First-principles data

compound & symmetry & theory & result \\
\hline
YPd4Sn & Pbam & r2SCAN meta-GGA & nearest neighbours (Pd–Sn) 2.63 Å; nearest neighbours (Y–Pd) 2.91 Å \\
ScCo$_{4}$B$_{4}$ & P4$_{2}$/nmc & r2SCAN meta-GGA & nearest neighbours (B–B) 1.74 Å; nearest neighbours (Co–B) 2.01 Å; nearest neighbours (Sc–Co) 2.74 Å \\
RbBaFe$_{2}$Br$_{8}$ & P$\bar{1}$ & r²SCAN+U+rVV10 & nearest neighbours (Fe–Br) 2.37 Å; nearest neighbours (Ba–Br) 3.26 Å; nearest neighbours (Rb–Br) 3.64 Å \\
Ca$_{3}$Pt$_{4}$Ge$_{4}$ & Immm & r2SCAN meta-GGA & nearest neighbours (Pt–Ge) 2.50 Å; nearest neighbours (Ca–Ge) 2.93 Å \\
Sr$_{8}$As$_{5}$H & I$\bar{4}$ & r²SCAN+rVV10 & nearest neighbours (Sr–As) 3.05 Å; nearest neighbours (Sr–H) 3.10 Å \\
CeCs4F12Na3 & Im-3m, cubic & r2SCAN meta-GGA & nearest neighbours (Ce–F) 2.15 Å; nearest neighbours (Na–F) 2.27 Å; nearest neighbours (Cs–F) 3.21 Å \\
C$_{6}$H$_{24}$Br$_{2}$N$_{4}$O$_{2}$ & P2$_{1}$/c & r²SCAN+rVV10 & nearest neighbours (H–O) 0.97 Å; nearest neighbours (H–N) 1.02 Å; nearest neighbours (C–H) 1.09 Å; nearest neighbours (H–Br) 2.32 Å \\
Mg$_{4}$PdAu$_{5}$ & P4/mmm & r2SCAN meta-GGA & nearest neighbours (Mg–Au) 2.76 Å; nearest neighbours (Pd–Au) 2.81 Å \\
Ti3RuPd2 & P4/mmm & r2SCAN meta-GGA & nearest neighbours (Ti–Ru) 2.63 Å; nearest neighbours (Ti–Pd) 2.69 Å \\
AgMgCl$_{4}$ & P2$_{1}$/c & r²SCAN+rVV10 & nearest neighbours (Mg–Cl) 2.47 Å; nearest neighbours (Ag–Cl) 2.48 Å \\
Cs$_{2}$NpS$_{2}$Cl$_{2}$ & I4/mmm & r²SCAN+rVV10 & nearest neighbours (Np–S) 2.63 Å; nearest neighbours (Np–Cl) 2.73 Å; nearest neighbours (Cs–Cl) 3.48 Å \\
Cd$_{2}$P$_{3}$I & C2/c & r2SCAN meta-GGA & nearest neighbours (P–P) 2.19 Å; nearest neighbours (Cd–P) 2.61 Å; nearest neighbours (Cd–I) 3.03 Å \\
La$_{2}$RuAl$_{3}$ & R$\bar{3}$m & r2SCAN meta-GGA & nearest neighbours (Ru–Al) 2.80 Å; nearest neighbours (La–Al) 3.28 Å \\
Sc3AsTe2 & C2/m & r2SCAN meta-GGA & nearest neighbours (Sc–As) 2.70 Å; nearest neighbours (Sc–Te) 2.88 Å \\
Y$_{2}$AlGe$_{6}$ & C2/m & r2SCAN meta-GGA & nearest neighbours (Ge–Ge) 2.48 Å; nearest neighbours (Al–Ge) 2.49 Å; nearest neighbours (Y–Ge) 3.06 Å \\
K$_{3}$Tb$_{2}$ErS$_{6}$ & C2/m & r²SCAN+rVV10 & nearest neighbours (Er–S) 2.73 Å; nearest neighbours (Tb–S) 2.76 Å; nearest neighbours (K–S) 3.15 Å \\
CaEuFeSbO6 & Pm & r²SCAN+U & nearest neighbours (Sb–O) 1.95 Å; nearest neighbours (Fe–O) 2.02 Å; nearest neighbours (Ca–O) 2.33 Å; nearest neighbours (Eu–O) 2.34 Å \\
Fr$_{2}$NaInSb$_{2}$ & Ibam & r²SCAN+rVV10 & nearest neighbours (In–Sb) 2.92 Å; nearest neighbours (Na–Sb) 3.21 Å; nearest neighbours (Fr–Sb) 3.87 Å \\
Zr$_{4}$Ti$_{2}$Sn$_{3}$C$_{3}$ & C2/c & r2SCAN meta-GGA & nearest neighbours (Ti–C) 2.17 Å; nearest neighbours (Zr–C) 2.28 Å; nearest neighbours (Ti–Sn) 3.05 Å \\
Na$_{2}$In$_{2}$B$_{2}$P$_{4}$O$_{16}$(OH)$_{2}$ & P2$_{1}$/c & r2SCAN meta-GGA & nearest neighbours (H–O) 0.97 Å; nearest neighbours (B–O) 1.46 Å; nearest neighbours (P–O) 1.50 Å; nearest neighbours (In–O) 2.13 Å; nearest neighbours (Na–O) 2.36 Å \\
Pb$_{2}$CdRuO$_{6}$ & P2$_{1}$/c & r2SCAN meta-GGA & nearest neighbours (Ru–O) 1.94 Å; nearest neighbours (Cd–O) 2.28 Å; nearest neighbours (Pb–O) 2.37 Å \\
GdScCl$_{6}$ & C2 & r²SCAN+rVV10 & nearest neighbours (Sc–Cl) 2.49 Å; nearest neighbours (Gd–Cl) 2.67 Å \\
CrGa3 & P42/mnm & r2SCAN meta-GGA & nearest neighbours (Cr–Cr) 2.24 Å; nearest neighbours (Cr–Ga) 2.42 Å \\
CsSbF4 & Pbam & r2SCAN meta-GGA & nearest neighbours (Sb–F) 1.94 Å; nearest neighbours (Cs–F) 3.03 Å \\
PdGa$_{3}$Sn & P2$_{1}$/m & r2SCAN meta-GGA & nearest neighbours (Pd–Ga) 2.51 Å; nearest neighbours (Ga–Ga) 2.58 Å; nearest neighbours (Pd–Sn) 2.86 Å \\
Cl6KTl2Tm & R-3, rhombohedral & r²SCAN+rVV10 & nearest neighbours (Tm–Cl) 2.58 Å; nearest neighbours (K–Cl) 3.03 Å; nearest neighbours (Tl–Cl) 3.19 Å \\
tellurium & Cmmm & r²SCAN+rVV10 & nearest neighbours (Te–Te) 2.77 Å \\
Fr5HBr4 & I4/mmm & r²SCAN+rVV10 & nearest neighbours (Fr–H) 3.35 Å; nearest neighbours (Fr–Br) 3.58 Å \\
GdYbSe$_{3}$ & Cmcm & r²SCAN+rVV10 & nearest neighbours (Yb–Se) 2.74 Å; nearest neighbours (Gd–Se) 2.85 Å \\
YNbSi & P4/nmm & r2SCAN meta-GGA & nearest neighbours (Nb–Si) 2.72 Å; nearest neighbours (Y–Si) 2.97 Å \\
Lu3Os4Si13 & Pm-3n & r2SCAN meta-GGA & nearest neighbours (Os–Si) 2.40 Å; nearest neighbours (Si–Si) 2.40 Å; nearest neighbours (Lu–Os) 3.08 Å \\
NbIr$_{4}$Al$_{5}$ & P4/mmm & r2SCAN meta-GGA & nearest neighbours (Ir–Al) 2.58 Å; nearest neighbours (Nb–Al) 2.85 Å \\